Calculated properties

Fr₂TlF₃ in Cmcm was studied in r2SCAN, where its nearest neighbours (Tl–F) equals 2.39 Å and its nearest neighbours (Fr–F) equals 3.02 Å.